Computed values

[HSE12s] Zr2WTi2C5 (R-3m), at 12 gigapascals: average DOS within approximately ±0.4 eV of the Fermi level = 0.165 states/eV per atom
[WC] Co3Al2Se6 (R3), 120° spin configuration: average DOS within approximately ±0.4 eV of the Fermi level = 0.696 states/eV per atom, highest spin moment of any atom = 1.526 μ_B, relative energy vs. the run started with all spins parallel = -49.53 meV per Co atom
[r2SCAN+SOC] CrN (I4/mmm): average DOS within approximately ±0.4 eV of the Fermi level = 0.178 states/eV per atom, highest spin moment of any atom = 2.570 μ_B, largest absolute orbital contribution to an atom's magnetic moment = 0.022 μ_B [lab value: CrN (phase not stated): ordered moment 2.36 μB (for Cr, 4.2 K, low-temperature distorted phase, neutron diffraction)]
[DFT-HSE06] Ba3SrFe2Se9 (P3m1), at 1.5 gigapascals (remark: not the ground state): average DOS within approximately ±0.4 eV of the Fermi level = 0.296 states/eV per atom, electron spin polarization in an energy window around EF = -0.70 %, highest spin moment of any atom = 3.688 μ_B
[DFT-PBEsol] BaTa7O9 (P4/mmm): average DOS within approximately ±0.4 eV of the Fermi level = 0.219 states/eV per atom, G_Hill = 145.9 GPa, Hill-averaged Young's modulus = 363.0 GPa, elastic stiffness coefficient c11 = 540.3 GPa, elastic stiffness coefficient c12 = 101.9 GPa, elastic stiffness coefficient c13 = 112.5 GPa
[DFT-PBEsol] ZnPtBi2O8 (P2/m) (remark: doubtful: the average over energy may be far from the value at the Fermi level itself, and can even change the other way): average DOS within approximately ±0.4 eV of the Fermi level = 0.280 states/eV per atom
[DFT-PBEsol] Pt2NiZn (Pmmm), FM spin arrangement: average DOS within approximately ±0.4 eV of the Fermi level = 1.020 states/eV per atom, electron spin polarization in an energy window around EF = -39.88 %, highest spin moment of any atom = 0.652 μ_B
[vdW-DF-cx] In5GaAlSb7 (R3m): average DOS within approximately ±0.4 eV of the Fermi level = 0.560 states/eV per atom
[DFT-r2SCAN] HfZrV6N8 (Fmmm): average DOS within approximately ±0.4 eV of the Fermi level = 0.766 states/eV per atom
[optB88-vdW] Y8Te3 (R-3m), at 2 gigapascals: average DOS within approximately ±0.4 eV of the Fermi level = 1.136 states/eV per atom
[DFT-HSE06] Sn3MoSe2Te6 (P3m1): average DOS within approximately ±0.4 eV of the Fermi level = 0.355 states/eV per atom
[rVV10] Se (Cmme), at 1.5 gigapascals: average DOS within approximately ±0.4 eV of the Fermi level = 0.215 states/eV per atom
[BEEF-vdW] La6PAs5 (C2/m), +3% shear deformation between [001] and [010]: average DOS within approximately ±0.4 eV of the Fermi level = 0.136 states/eV per atom, E(ε) − E(0) = 3.394 meV atom⁻¹, shearing stress (τ) = 1.216 GPa
[DFT-HSE06] Pd8Sn2Bi (C2/m), -1.6% [100] uniaxial strain: average DOS within approximately ±0.4 eV of the Fermi level = 0.337 states/eV per atom, E(ε) − E(0) = 0.937 meV atom⁻¹, uniaxial stress (+ tensile, − compressive) = -0.978 GPa
[BEEF-vdW] Sb2Ga2PAs3 (F-43m): average DOS within approximately ±0.4 eV of the Fermi level = 0.517 states/eV per atom
[DFT (LDA)] Ti17O47 (P2/m): average DOS within approximately ±0.4 eV of the Fermi level = 0.979 states/eV per atom, electron spin polarization in an energy window around EF = -0.34 %, highest spin moment of any atom = 0.098 μ_B